Computed values

[r2SCAN+rVV10 with HSE06 band edges] MoTe2 (space group P-6m2), Te vacancy, site 2g at 0 0 0.4: (0/-) charge transition level above the VBM = 0.91 eV, (0/-) charge transition level below the CBM = 0.36 eV, (-/2-) charge transition level above the VBM = 1.19 eV, (-/2-) charge transition level below the CBM = 0.09 eV